Computed values

Compound, Space group, Functional, Remark, Result
MgRuZn4, Immm, DFT-r2SCAN, -, elastic modulus c11 238 GPa; elastic modulus c12 71.3 GPa; elastic modulus c13 93.5 GPa; elastic modulus c22 213 GPa; elastic modulus c23 41.3 GPa; elastic modulus c33 222 GPa
CrRh2Pt, P4/mmm, DFT-r2SCAN, -, elastic modulus c11 368 GPa; elastic modulus c12 162 GPa; elastic modulus c13 168 GPa; elastic modulus c33 361 GPa; elastic modulus c44 172 GPa; elastic modulus c66 163 GPa
AuSn2S, R-3m, DFT-r2SCAN, -, elastic modulus c11 85.6 GPa; elastic modulus c12 42.9 GPa; elastic modulus c13 60.4 GPa; elastic modulus c33 118 GPa; elastic modulus c44 36.1 GPa; elastic modulus c14 13.7 GPa
Sc4AlC2S, P-6m2, DFT-r2SCAN, -, elastic modulus c11 221 GPa; elastic modulus c12 61.4 GPa; elastic modulus c13 41.9 GPa; elastic modulus c33 227 GPa; elastic modulus c44 59.7 GPa
CdIrF6, R-3, DFT-r2SCAN, -, elastic modulus c11 39.0 GPa; elastic modulus c12 15.5 GPa; elastic modulus c13 27.8 GPa; elastic modulus c33 60.4 GPa; elastic modulus c44 26.7 GPa; elastic modulus c14 -11.1 GPa
Sc4CBi2, I4/mmm, DFT-r2SCAN, -, elastic modulus c11 157 GPa; elastic modulus c12 27.2 GPa; elastic modulus c13 36.2 GPa; elastic modulus c33 152 GPa; elastic modulus c44 23.9 GPa; elastic modulus c66 52.6 GPa
Y5RuIn4, P4/mmm, DFT-r2SCAN, -, elastic modulus c11 106 GPa; elastic modulus c12 35.5 GPa; elastic modulus c13 67.9 GPa; elastic modulus c33 69.7 GPa; elastic modulus c44 49.5 GPa; elastic modulus c66 44.0 GPa
Ca3Pd4P4, Pmmm, DFT-r2SCAN, -, elastic modulus c11 132 GPa; elastic modulus c12 64.7 GPa; elastic modulus c13 60.7 GPa; elastic modulus c22 185 GPa; elastic modulus c23 94.7 GPa; elastic modulus c33 208 GPa
BaZn2F6, C2/m, DFT-r2SCAN, -, elastic modulus c11 74.6 GPa; elastic modulus c12 36.2 GPa; elastic modulus c13 50.0 GPa; elastic modulus c22 94.0 GPa; elastic modulus c23 37.7 GPa; elastic modulus c33 103 GPa
GaCr3S5, P1, DFT-r2SCAN, -, elastic modulus c24 8.0 GPa; elastic modulus c25 1.0 GPa; elastic modulus c26 1.1 GPa; elastic modulus c34 7.7 GPa; elastic modulus c35 0.8 GPa; elastic modulus c36 -0.5 GPa
MgNiTi2O6, R3, r2SCAN+U, -, elastic modulus c15 -4.7 GPa
Sc8PdAg2, C2/m, DFT-r2SCAN, -, elastic modulus c11 116 GPa; elastic modulus c12 45.4 GPa; elastic modulus c13 56.4 GPa; elastic modulus c22 123 GPa; elastic modulus c23 52.9 GPa; elastic modulus c33 120 GPa
LaPd6In, P4/mmm, DFT-r2SCAN, -, elastic modulus c11 173 GPa; elastic modulus c12 111 GPa; elastic modulus c13 115 GPa; elastic modulus c33 177 GPa; elastic modulus c44 58.7 GPa; elastic modulus c66 50.2 GPa
La3Ge4Si2, C2/m, DFT-r2SCAN, elastically unstable, elastic modulus c46 23.6 GPa
MgGaRhO4, P4_122, DFT-r2SCAN, -, elastic modulus c11 310 GPa; elastic modulus c12 141 GPa; elastic modulus c13 150 GPa; elastic modulus c33 307 GPa; elastic modulus c44 89.4 GPa; elastic modulus c66 76.6 GPa
Ca3Ag7Zn2, R-3m, DFT-r2SCAN, -, elastic modulus c11 86.8 GPa; elastic modulus c12 56.9 GPa; elastic modulus c13 55.5 GPa; elastic modulus c33 103 GPa; elastic modulus c44 22.2 GPa; elastic modulus c14 6.2 GPa
Y2AgSi, Amm2, DFT-r2SCAN, -, elastic modulus c11 131 GPa; elastic modulus c12 60.3 GPa; elastic modulus c13 52.8 GPa; elastic modulus c22 116 GPa; elastic modulus c23 43.1 GPa; elastic modulus c33 140 GPa
Cu5S4, I-42m, DFT-r2SCAN, -, elastic modulus c11 118 GPa; elastic modulus c12 73.5 GPa; elastic modulus c13 76.1 GPa; elastic modulus c33 123 GPa; elastic modulus c44 35.1 GPa; elastic modulus c66 35.8 GPa
TaMnNi, Imma, DFT-r2SCAN, -, elastic modulus c44 134 GPa; elastic modulus c55 128 GPa; elastic modulus c66 101 GPa
SrSeO4, I4_1/a, DFT-r2SCAN, -, elastic modulus c16 -18.4 GPa
Zn2Cr5(PO4)6, P-1, r2SCAN+U, -, elastic modulus c45 -5.7 GPa; elastic modulus c46 -6.9 GPa; elastic modulus c56 8.9 GPa
ZnBe2S3, Fdd2, DFT-r2SCAN, -, elastic modulus c44 71.3 GPa; elastic modulus c55 71.0 GPa; elastic modulus c66 38.5 GPa
Ni2HfAl, P63/mmc, DFT-r2SCAN, -, elastic modulus c11 280 GPa; elastic modulus c12 120 GPa; elastic modulus c13 114 GPa; elastic modulus c33 266 GPa; elastic modulus c44 68.1 GPa
pyrochlore Gd2Ti2O7, -, DFT-r2SCAN, -, elastic modulus c11 349 GPa; elastic modulus c12 128 GPa; elastic modulus c44 105 GPa
GeSF2, Pnna, r2SCAN+rVV10, -, elastic modulus c11 13.4 GPa; elastic modulus c12 10.1 GPa; elastic modulus c13 7.6 GPa; elastic modulus c22 17.5 GPa; elastic modulus c23 5.7 GPa; elastic modulus c33 28.6 GPa
TiRuF6, R-3, r2SCAN+U, -, elastic modulus c15 -11.2 GPa
CoNi7, P-6m2, DFT-r2SCAN, -, elastic modulus c11 353 GPa; elastic modulus c12 173 GPa; elastic modulus c13 139 GPa; elastic modulus c33 364 GPa; elastic modulus c44 58.6 GPa
Mg3Si4O10(OH)2, P-1, r2SCAN+rVV10, -, elastic modulus c11 237 GPa; elastic modulus c12 59.9 GPa; elastic modulus c13 -0.5 GPa; elastic modulus c22 235 GPa; elastic modulus c23 5.2 GPa; elastic modulus c33 59.5 GPa
YTa2Ru3, P4/mmm, DFT-r2SCAN, -, elastic modulus c11 365 GPa; elastic modulus c12 99.8 GPa; elastic modulus c13 106 GPa; elastic modulus c33 322 GPa; elastic modulus c44 63.2 GPa; elastic modulus c66 80.1 GPa
Sc4Mg3Pd, P4/mmm, DFT-r2SCAN, -, elastic modulus c11 95.0 GPa; elastic modulus c12 46.5 GPa; elastic modulus c13 52.6 GPa; elastic modulus c33 60.2 GPa; elastic modulus c44 47.2 GPa; elastic modulus c66 44.1 GPa
Cu7In3, P-1, DFT-r2SCAN, -, elastic modulus c11 189 GPa; elastic modulus c12 84.3 GPa; elastic modulus c13 81.9 GPa; elastic modulus c22 192 GPa; elastic modulus c23 78.3 GPa; elastic modulus c33 194 GPa
Sc8Fe2Au, C2/m, DFT-r2SCAN, elastically unstable, elastic modulus c44 19.5 GPa; elastic modulus c55 32.8 GPa; elastic modulus c66 -33.0 GPa; elastic modulus c15 -7.0 GPa; elastic modulus c25 13.0 GPa; elastic modulus c35 3.7 GPa